First-principles data

## CdZnS2 (P3m1, No. 156), neutral Cd monovacancy, calculated in a cell of 36 atoms
HSEsol results
remark: doubtful
net spin moment of the cell: 2 μB

## Ge3Si7 (Cm, No. 8), substitutional Mg on the Si site (site 2 of 7), 1/21 substitution
DFT (PBE) results
remark: doubtful: the moment doesn't fit the electron count, so bands are partly filled on this k-mesh
net spin moment of the cell: 0.874 μB
largest spin moment on one atom: 0.043 μB

## SiO2 (silica) (P1, No. 1), substitutional N on the O site (site 5 of 8), dopant: N, 6.25%
DFT (PBE) results
net spin moment of the cell: 1 μB
largest spin moment on one atom: 0.805 μB

## CuAu-ordered InGaSb2, neutral Sb on the Ga site, calculated in a cell of 32 atoms
DFT (PBEsol) results
remark: doubtful
net spin moment of the cell: 0.476 μB
largest spin moment on one atom: 0.032 μB

## 6H-silicon carbide, substitutional vanadium on the Si site (site 2 of 3), 1/24 substitution
DFT (PBE) results
net spin moment of the cell: 1.001 μB
largest spin moment on one atom: 0.916 μB

## AgHF2 (silver bifluoride) (R-3m, No. 166), neutral F monovacancy, calculated in a cell of 52 atoms
DFT (PBE) results
net spin moment of the cell: 1 μB
largest spin moment on one atom: 0.066 μB

## TaNb2P3 (Cm, No. 8), neutral Nb monovacancy (site 4 of 4), calculated in a cell of 36 atoms
WC results
remark: doubtful
net spin moment of the cell: 0.350 μB
largest spin moment on one atom: 0.043 μB

## GaAl5N6 (R3, No. 146), substitutional Ge on the Ga site, 1/4 substitution
DFT (PBEsol) results
net spin moment of the cell: 0.926 μB
largest spin moment on one atom: 0.156 μB

## In3Al2GaN6 (Cm), neutral Al vacancy, 36-atom cell
r2SCAN meta-GGA results
net spin moment of the cell: 3 μB
largest spin moment on one atom: 0.564 μB

## MgCdS2 (R3m), As substituting for S (next to 3 Cd and 1 Mg), 1 in 14
DFT (PBE) results
net spin moment of the cell: 0.998 μB
largest spin moment on one atom: 0.233 μB

## PtS-type platinum(II) oxide, substitutional Au on the Pt site, 1/16 substitution
r2SCAN meta-GGA results
remark: doubtful
net spin moment of the cell: 0.447 μB
largest spin moment on one atom: 0.183 μB

## chalcopyrite MgSiN2 (I-42d), Sb substituting for Mg, 1 in 10
MS2 results
net spin moment of the cell: 0.926 μB
largest spin moment on one atom: 0.223 μB